Crystal	Symmetry	System	Method	Result
Ag2MgSiS4	I-42m	neutral vacant S site (Va_S), S-rich	HSE	formation enthalpy 2.75 eV
(H3O)UVO6	P2_1/c	-	r²SCAN+rVV10	shear modulus 24 GPa; E-modulus 60 GPa